First-principles data

Calculations on ZrMo2O8 (zirconium molybdate) [C2/m] with G0W0 from r2SCAN (with r2SCAN's spin-orbit coupling added) yield a theoretical G0W0+SOC direct band gap of 4.99 eV and a lowest direct bandgap relative to the fundamental bandgap (one-shot GW with spin-orbit interaction) of 0.14 eV.

Calculations on Sr3Al2O6 (tristrontium aluminate) [R-3m] with G0W0 from r2SCAN (with r2SCAN's spin-orbit coupling added) yield a theoretical G0W0+SOC direct band gap of 6.01 eV and a lowest direct bandgap relative to the fundamental bandgap (one-shot GW with spin-orbit interaction) of 0.02 eV.

With G0W0 from r2SCAN (with r2SCAN's spin-orbit coupling added), we obtain for GaMg2AgTe4 [I-42m] a theoretical G0W0+SOC direct band gap of 2.37 eV and a lowest direct bandgap relative to the fundamental bandgap (one-shot GW with spin-orbit interaction) of 0.00 eV.

With G0W0 from r2SCAN (with r2SCAN's spin-orbit coupling added), we obtain for ordered Hg0.2Cd0.8Te [I-4] a theoretical G0W0+SOC direct band gap of 1.12 eV and a lowest direct bandgap relative to the fundamental bandgap (one-shot GW with spin-orbit interaction) of 0.00 eV.

With G0W0 from r2SCAN (with r2SCAN's spin-orbit coupling added), we obtain for Ba4LiB3N6 [Im-3m] a theoretical G0W0+SOC direct band gap of 4.38 eV and a lowest direct bandgap relative to the fundamental bandgap (one-shot GW with spin-orbit interaction) of 0.62 eV.

Calculations on Y3BiO6 [R-3] with G0W0 from r2SCAN (with r2SCAN's spin-orbit coupling added) yield a theoretical G0W0+SOC direct band gap of 3.98 eV and a lowest direct bandgap relative to the fundamental bandgap (one-shot GW with spin-orbit interaction) of 0.00 eV.

With G0W0 from r2SCAN (with r2SCAN's spin-orbit coupling added), we obtain for double perovskite MoZnSr2O6 [I4/m] a theoretical G0W0+SOC direct band gap of 4.13 eV and a lowest direct bandgap relative to the fundamental bandgap (one-shot GW with spin-orbit interaction) of 0.15 eV.

Calculations on Ba2GeSe4 [P2_1/m] with G0W0 from r2SCAN (with r2SCAN's spin-orbit coupling added) yield a theoretical G0W0+SOC direct band gap of 2.89 eV and a lowest direct bandgap relative to the fundamental bandgap (one-shot GW with spin-orbit interaction) of 0.00 eV.

Calculations on HgZn2Te3 [Cc] with G0W0 from r2SCAN (with r2SCAN's spin-orbit coupling added) yield a theoretical G0W0+SOC direct band gap of 1.28 eV and a lowest direct bandgap relative to the fundamental bandgap (one-shot GW with spin-orbit interaction) of 0.00 eV.

Calculations on Zn3BeTe4 [I-42m] with G0W0 from r2SCAN (with r2SCAN's spin-orbit coupling added) yield a theoretical G0W0+SOC direct band gap of 2.83 eV and a lowest direct bandgap relative to the fundamental bandgap (one-shot GW with spin-orbit interaction) of 0.00 eV.

With G0W0 from r2SCAN (with r2SCAN's spin-orbit coupling added), we obtain for Bi4Si3O12 [I-43d] a theoretical G0W0+SOC direct band gap of 5.60 eV and a lowest direct bandgap relative to the fundamental bandgap (one-shot GW with spin-orbit interaction) of 0.07 eV.

With G0W0 from r2SCAN (with r2SCAN's spin-orbit coupling added), we obtain for TlCsSe [P4/nmm] a theoretical G0W0+SOC direct band gap of 1.97 eV and a lowest direct bandgap relative to the fundamental bandgap (one-shot GW with spin-orbit interaction) of 0.00 eV.

Calculations on BiNbO4 (bismuth niobate) [Pbcn] with G0W0 from r2SCAN (with r2SCAN's spin-orbit coupling added) yield a theoretical G0W0+SOC direct band gap of 3.70 eV and a lowest direct bandgap relative to the fundamental bandgap (one-shot GW with spin-orbit interaction) of 0.10 eV.

Calculations on 4H-tin diselenide with G0W0 from r2SCAN (with r2SCAN's spin-orbit coupling added) yield a theoretical G0W0+SOC direct band gap of 1.20 eV and a lowest direct bandgap relative to the fundamental bandgap (one-shot GW with spin-orbit interaction) of 0.33 eV.

With G0W0 from r2SCAN (with r2SCAN's spin-orbit coupling added), we obtain for Bi2Sr2O5 [Pnma] a theoretical G0W0+SOC direct band gap of 3.98 eV and a lowest direct bandgap relative to the fundamental bandgap (one-shot GW with spin-orbit interaction) of 0.05 eV.

With G0W0 from r2SCAN (with r2SCAN's spin-orbit coupling added), we obtain for PdGeS3 [C2/m] a theoretical G0W0+SOC direct band gap of 2.54 eV and a lowest direct bandgap relative to the fundamental bandgap (one-shot GW with spin-orbit interaction) of 0.29 eV.